[r2SCAN shifted to the HSE06 gap] CaH₂P₂O₇ (C2/c): refractive index at 589 nm (at 50° from c) = 1.53, refractive index at 589 nm (at 39° from a) = 1.54, refractive index at 589 nm (along b) = 1.60; vs observed: CaH2P2O7 (phase not stated): refractive index = 1.578 (at 589 nm, in the basal plane)
[r2SCAN meta-GGA] Ca₂Ir₂Sb (C2/c): volume = 22.0 Å³/atom
[r2SCAN+rVV10] Cd(CH4N2S)2(SCN)2 (P-1): mean Bader charge (Cd) = 1.18 e, mean Bader charge (C) = 0.82 e, mean Bader charge (N) = -1.35 e, mean Bader charge (H) = 0.48 e, mean Bader charge (S) = -0.05 e
[r2SCAN meta-GGA] YNiAl₆ (P4/mmm): permittivity at 633 nm (ε1) = 1.4, permittivity at 633 nm (ε2) = 26